| Crystal | Space group | Functional | Result |
|---|---|---|---|
| FeNi | Pmmn | DFT-r2SCAN | average Bader volume per Fe atom 11.0 Å3; average Bader volume per Ni atom 11.5 Å3 |
| Sr2Pt3InGe4 | P-4m2, No. 115 | DFT-r2SCAN | ħω_p 4.80 eV; rms Fermi velocity ⟨v_F²⟩^(1/2) 7.15 ×10⁵ m/s; product of resistivity and mean free path 15.7 ×10⁻¹⁶ Ω m²; plasma frequency along the direction where it is lowest 3.77 eV; max. plasma freq. 5.23 eV; ρ × λ (best axis) 13.3 ×10⁻¹⁶ Ω m² |
| C36H26Br2N2O8 | P-1, No. 2 | r2SCAN+rVV10 | Br quadrupolar coupling magnitude 542 MHz; frequency of the uppermost Br NQR line 272 MHz |
| Nb3B2As | P63/mmc | DFT-r2SCAN | ħω_p 3.32 eV; rms Fermi velocity ⟨v_F²⟩^(1/2) 5.17 ×10⁵ m/s; product of resistivity and mean free path 24.0 ×10⁻¹⁶ Ω m²; plasma frequency along the direction where it is lowest 2.34 eV; max. plasma freq. 4.70 eV; ρ × λ (best axis) 12.9 ×10⁻¹⁶ Ω m² |